Calculated properties

rev-vdW-DF2 predicts that the band of the wag of NH2 bonded to Si (one mode per cell) at the reacting site after the step N-H* + SiMe3(NMe2) → N-SiMe3* + HNMe2 on β-Si3N4(10-10) (NH2: 4.5 nm⁻², NH: 4.5 nm⁻²) (supercell cross-section 1.3 nm²) (remark: not checked against measurements; the product may have lower forms; less sure, as it couples to atoms that were held) has an infrared intensity (per cell, field normal to the surface) of 27 km/mol.
r²SCAN+rVV10 predicts that the band of the Hf-O stretch of OH bonded to Hf (one mode per cell) at the reacting site before the step Hf-O-H* + Hf(NMe2)4 → Hf-O-Hf(NMe2)3* + HNMe2 (earlier: HfCl4 binds at O-H and loses Cl as HCl, then H2O replaces the grafted group's Cl with OH, releasing HCl (three times)) on α-cristobalite SiO2(101) with 4.9 single silanols per nm² (1.6 nm² cell) (remark: not checked against measurements; less sure, as it couples to atoms that were held) has an infrared intensity (per cell, field normal to the surface) of 100 km/mol.
DFT-PBEsol gives the band of the Si-H stretch of SiH bonded to three Si (one mode per cell) at the reacting site after the step BH3(g) → BH2* + H* (at neighbouring atoms of two dimers in one row (bare Si and bare Si)) on (001) face of silicon (2×1 structure, rest of the surface covered with H) (supercell cross-section 2.4 nm²) (remark: not checked against measurements; the product may have lower forms) an infrared intensity (per cell, field normal to the surface) of 8.3 km/mol.
r²SCAN+rVV10 predicts that the band of the umbrella of CH3 bonded to Al and Ru (one mode per cell) at the reacting site after the step AlMe3 → AlMe2* + Me* on bare (0001)-oriented Ru (supercell cross-section 1.0 nm²) (remark: not checked against measurements; the product may have lower forms) has an infrared intensity (per cell, field normal to the surface) of 2.1 km/mol.
rev-vdW-DF2 predicts that the band of the antisymmetric deformation of GeH3 bonded to Ir (2 modes per cell) at the reacting site after the step GeH4 → GeH3* + H* on bare (111)-oriented Ir (supercell cross-section 1.0 nm²) (remark: not checked against measurements; the product may have lower forms) has an infrared intensity (per cell, field normal to the surface) of 0.3 km/mol.
DFT-PBEsol predicts that the band of the O-H stretch of OH bonded to Ga and Mo (one mode per cell) at the reacting site before the step O-H* + O-MoO2Cl* → (O)2MoO2* + HCl (earlier: MoO2Cl2 binds at O-H and loses Cl as HCl) on a-InGaZnO4 surface at a coverage of 6.9 OH/nm² (supercell cross-section 1.2 nm²) (remark: not checked against measurements; one small patch, and a learned potential made the glass; rough, from few k-points) has an infrared intensity (per cell, summed over both in-plane directions) of 16 km/mol.
DFT-PBEsol predicts that the band of the O-H stretch of OH bonded to two Hf (one mode per cell) at the reacting site before the step O-MoF5* + H2O → O-MoF4(OH)* + HF (earlier: MoF6 binds at O-H and loses F as HF) on OH-covered monoclinic HfO2(-111) (2.3 terminal OH nm⁻², 2.3 bridging OH nm⁻²) (supercell cross-section 1.3 nm²) (remark: not checked against measurements; other bonds also changed, which the equation doesn't show) has an infrared intensity (per cell, field normal to the surface) of 39 km/mol.
DFT-PBEsol gives the band of the Mo-O stretch of O bonded to Mo (one mode per cell) at the reacting site after the step O-H* + MoO2Cl2 → O-MoO2Cl* + HCl on hydroxylated hexagonal La2O3(0001), with 10.0 OH per nm² (1.2 nm² cell) (remark: not checked against measurements; one of several forms of this termination; the product may have lower forms; rough, from few k-points) an infrared intensity (per cell, summed over both in-plane directions) of 68 km/mol.
rev-vdW-DF2 predicts that the band of the rock of CH3 bonded to N (mixed with the antisymmetric N-C stretch of CH3 bonded to N; the 2nd highest in wavenumber of 3 such; 10 modes per cell) at the reacting site after the step Hf(NMe2)4 → Hf(NMe2)3* + NMe2* on uncovered GaN(10-10) (supercell cross-section 1.0 nm²) (remark: not checked against measurements; the product may have lower forms) has an infrared intensity (per cell, field normal to the surface) of 11 km/mol.
DFT-PBEsol predicts that the band of the rock of CH3 bonded to three Mo (the higher in wavenumber of 2 such; one mode per cell) at the reacting site before the step Me* + H* → CH4 (earlier: CH4 dissociates at a bond to H) on bare (110)-oriented Mo (supercell cross-section 1.1 nm²) (remark: not checked against measurements) has an infrared intensity (per cell, field normal to the surface) of 0.0 km/mol.
DFT-PBEsol gives the band of the C-H stretch of CH3 bonded to Si (2 modes per cell) at the reacting site after the step SiMe3Cl → SiMe3* + Cl* on uncovered TiN(100) (supercell cross-section 1.2 nm²) (remark: not checked against measurements; the product may have lower forms) an infrared intensity (per cell, field normal to the surface) of 2.7 km/mol.
DFT-PBEsol predicts that the band of the Si-H stretch of SiH bonded to three Si (one mode per cell) at the reacting site before the step H* + H* → H2(g) (at the two atoms of one dimer (Si-H and Si-H)) on otherwise clean Si0.75Ge0.25(001)-2×1 (supercell cross-section 2.4 nm²) (remark: not checked against measurements) has an infrared intensity (per cell, field normal to the surface) of 16 km/mol.